Simulation summary

Fe11O12 (P-1) by r2SCAN+U -> maximum on-site magnetic moment 3.88 Bohr magnetons, saturation magnetisation μ_0M_s 0.00 T, energetic preference for ferromagnetism over the lowest-lying alternative ordering -52 meV per magnetic atom
cubic antiperovskite Ca3AsN by r2SCAN meta-GGA -> ΔEf -1.29 eV atom⁻¹
BaN2 (C2/c) by r2SCAN meta-GGA -> B0 56 GPa
Na2BO2(OH) (Pnma) by diffusion Monte Carlo on cohesion (with LDA's fixed nodes, against r2SCAN) -> ΔE_coh (DMC − DFT) -0.05 eV atom⁻¹
V2O3 (C2/c), gap: own, wavelength: 589, thickness: 500 by r2SCAN+U with independent particles and r2SCAN+U's gap, at long wavelengths -> index of refraction n(λ → ∞) at the independent-particle level 2.77, independent-particle birefringence Δn in the long-wavelength limit 0.512
LiLa4NiO8(1 1 0) (Cmmm) by r2SCAN meta-GGA -> IP 3.41 eV
LiV3O6 (R3) by r2SCAN meta-GGA -> G 64 GPa, Young's modulus of elasticity 171 GPa
ordered Na0.8Li0.2H (Immm) by r2SCAN meta-GGA -> G 23 GPa, Young's modulus of elasticity 53 GPa
WIr2 (Pnma) by r2SCAN meta-GGA -> net magnetic moment μ 0.00 Bohr magnetons per atom
Sc2NiS (Cmcm) by derived from ABINIT (r2SCAN) and from the RPA on formation and cohesion (on r2SCAN's orbitals) -> discrepancy in energy of formation between the random-phase approximation and the exchange-correlation functional 0.037 eV atom⁻¹
Zr3Ir(2 1 1) (I-42m) by r2SCAN meta-GGA -> E_surf 1.86 J/m2
Tl2HgSiTe4 (I-42m) by GW (G0W0 from r2SCAN) -> calculated band gap Eg 1.10 eV
L12 FePd3 by r2SCAN meta-GGA -> maximum on-site magnetic moment 3.57 Bohr magnetons, saturation magnetisation μ_0M_s 0.90 T, modulus of the electron spin polarization P(EF) 48 %, energetic preference for ferromagnetism over the lowest-lying alternative ordering 87 meV per magnetic atom; vs lab value: ordered moment 3 μB (for Fe, atomically ordered, neutron diffraction), saturation moment per atom 1.09 μB (Cu3Au type, 0 K, ordered state)
α-Al2O3 (R-3c) by diffusion Monte Carlo on cohesion (with LDA's fixed nodes, against r2SCAN) -> ΔE_coh (DMC − DFT) 0.03 eV atom⁻¹
ZnBeSi2N4(1 0 0) (Pc) by r2SCAN meta-GGA -> E_surf 2.31 J/m2
YAlTe3 (Ama2) by the RPA on formation and cohesion (on r2SCAN's orbitals) -> compound formation energy from RPA total energies -1.11 eV atom⁻¹, RPA atomization energy per atom 3.94 eV atom⁻¹